tetragonal Pd5FeTe in P4/mmm by r²SCAN → average Bader charge of Fe 0.85 e, average Bader charge of Pd -0.22 e, average Bader charge of Te 0.26 e
hexagonal CoTaB4 in P6/mmm by r²SCAN → DOS(E_F) (with SOC) 0.17 per eV per atom, atomization energy per atom with SOC 6.51 eV atom⁻¹
ZrNb5C4 in C2/m by r²SCAN → C_abs/V of a small sphere in water (400–700 nm) 13 μm²/μm³, C_abs/V of a small sphere in water (700–1350 nm) 4.6 μm²/μm³
rhombohedral GdBaO3 in R-3c by r²SCAN → mean combined spin moment of each Gd atom and the polarization it induces 5.99 μB
BaPb2Sn3Se6 in C2/m by r2SCAN+rVV10 → average Bader volume of Ba 27.0 Å3, average Bader volume of Pb 26.3 Å3, average Bader volume of Sn 24.7 Å3, average Bader volume of Se 33.1 Å3
Heusler SnMnRh2 in Fm-3m by r²SCAN → lightness (L*) 72, CIELAB a* -2, b* value 5, C* 6
C17H16ClNO2 in P-1 by r2SCAN+rVV10 shifted to the HSE06 gap → n(589 nm) at 23° from c 1.70, index of refraction at 589 nm along a principal axis tilted 37° from b 1.80, refractive index at 589 nm in a direction 32° from the a axis 1.97
tetragonal Nb3Rb5OF18 in I4cm by r²SCAN → non-SOC r2SCAN band gap 4.75 eV